Calculations on Au2P3 [C2/m] with GGA-PBEsol yield an average distance between Au and its 2 nearest neighbours of 2.344 angstrom.